DFT results

DFT (PBEsol) run on wurtzite GaN doped with 8.33% Gd on the cation sites, 0 GPa, Ga44Gd4N48 quasirandom supercell, single configuration, one polar domain (remark: not checked against measurements) finished: elastic constant C11 = 302 GPa, elastic constant C12 = 127 GPa, elastic constant C13 = 103 GPa, elastic constant C33 = 316 GPa, elastic constant C44 = 80 GPa
rev-vdW-DF2 run on reaction MoCp(CO)2(NO)(g) + 2 O3(g) → Mo(s) + 3 CO2(g) + HCN(g) + 3 CO(g) + 2 H2(g) (remark: this method missed its lab check, putting depositions too far uphill) finished: electronic reaction energy = -11.54 eV, reaction free energy with each gas at 1 bar (200 °C) = -16.02 eV, reaction free energy with each gas at 1 bar (300 °C) = -16.85 eV, reaction free energy with each gas at 1 bar (400 °C) = -17.67 eV
ωB97M-V//ωB97X-D3(BJ) run on the gas-phase dissociative electron attachment e⁻ + C5Me5 → C10H14⁻ (SMILES C=C1C(C)=C(C)C(C)=C1C) + H, parent molecule: pentamethylcyclopentadienyl radical (remark: not checked against measurements) finished: thermochemical threshold energy at 0 K = 2.04 eV
rev-vdW-DF2//r²SCAN+rVV10 run on GaMe3 adsorbed on bare α-MoO3(010), coverage 0.77 per nm², intact (remark: not checked against measurements; the gap nearly closes, so it's sensitive to the cell and method; at best metastable, as a reacted form is lower in r2SCAN+rVV10) finished: adsorption energy (negative if bound) = -0.43 eV
r²SCAN+rVV10 run on phosphosilicate glass with one P to eight Si (modelled as Si32P4O74), reaction Si-O + HBr → Si-Br + H-O of one molecule with one Si-O bond, at one 1.63 Å bond picked for a low transition state, with the attacked Si bonded to 4 O, and the leaving O to 2 Si at an angle of 126° to the bond, in the product (remark: the glass is a bond-switching model; the attacked bond doesn't fully break) finished: Bader charge of the attacked Si = 3.16 e, Bader charge of the leaving O = -1.51 e, Bader charge of the molecule's Br = -0.68 e, Bader charge of the transferred H = 0.68 e
r2SCAN meta-GGA run on non-crystalline Ga-Zn oxide of metal composition Ga:Zn = 1:2, Ga atom (bonded to 4 O; 3.88 Å from the defect) at an O vacancy (charge 0; the missing O was bonded to 1 Ga and 3 Zn; nearest metals Zn at 1.5 Å, Ga at 1.7 Å, Zn at 2.0 Å, Zn at 3.1 Å and Zn at 3.2 Å) (remark: not checked against measurements; a learned potential made the glass; with the core hole its sign may differ) finished: initial-state Ga 1s binding-energy shift (relative to its element's mean in the defect-free film) = 0.29 eV, initial-state Ga 1s binding-energy shift (relative to the same atom without the defect) = -0.12 eV
optB88-vdW//rev-vdW-DF2 run on HCOOH* → COOH* + H* on Rh(111) already carrying 3.0 × 10¹⁴ CH2CHCH2/cm², simulation cell of 1.01 nm² in the surface plane (remark: the same calculation in rev-vdW-DF2 missed its lab check on clean surfaces' barriers) finished: activation barrier from the adsorbed reactant = 0.31 eV, reverse activation barrier from the separately adsorbed products = 1.01 eV
ωB97M-V/SMD//B3LYP-D4 run on Ge–H bond cleavage in the germanium cluster model GeH(GeH3)F-H by OH⁻ in aqueous solution, 3 additional explicit water molecules, 1 M etchant, associative pathway, not the lowest path found (remark: this method missed its lab check; rough, as a constrained structure stands in for a saddle; ωB97M-V's barriers for Ge and SiGe are far above those from measured etch rates) finished: Gibbs energy barrier at 25 °C (largest rise from the reactants or any minimum reached first) = 106.6 kJ/mol